DFT-r2SCAN predicts that GeSn₄SiN₈ (Pm) (remark: doubtful: it includes the strain energy of another functional's geometry) has a formation energy referenced to the Pm phases of GeSi₅N₈ and GeSn₅N₈ of 37.26 meV/atom.
DFT-r2SCAN gives GeSnSi₄N₈ (Pm) (remark: doubtful: it includes the strain energy of another functional's geometry) a formation energy referenced to the Pm phases of GeSi₅N₈ and GeSn₅N₈ of 68.81 meV/atom.
rev-vdW-DF2 gives GeSn₃Si₂N₈ (Pm) (remark: doubtful: it includes the strain energy of another functional's geometry) a formation energy referenced to the Pm phases of GeSi₅N₈ and GeSn₅N₈ of 71.02 meV/atom.